First-principles data

Within HSE06, Ba2Sr2Ag4SbAs3 (Cm) is found to have an atomic volume of 27.4 Å³/atom.

Within r2SCAN0, Cd3SnS2Te2 (P3m1) (pressurized to 6 GPa) is found to have a calculated E_g of 1.55 eV.

Within LDA, tin carbide (Sn7C) (Cm) is found to have a formation energy per atom of 0.47 eV per atom.

Ga3AlP2As2 (Fmm2) (strained +3.6% in shear between [010] and [001]) was studied in PET-OMAD-S (machine-learned potential), where its strain energy per atom equals 4.656 meV/atom and its shear component of the stress tensor equals 1.918 GPa.

Rb2Mg2AsSb (P4mm) was studied in PBEsol, where its softest optical mode frequency at q = 0 (negative if unstable) equals 64.18 cm⁻¹.

Within PBEsol, MgZn4S4Se (R3m) (remark: doubtful) is found to have a lattice thermal conductivity κ_L along c at 300 K of 8.589 W/m-K.

Within HSE06, Y3GeC (Pm-3m) is found to have a calculated E_g of 0.00 eV.

strontium manganese arsenide (SrMn2As2) (P-3m1) (same cell size and shape as SrMn2P2) was studied in r2SCAN (remark: doubtful: it relaxed to a cell whose proportions differ from the given one's by over 8%), where its softest optical mode frequency at q = 0 (negative if unstable) equals 97.83 cm⁻¹.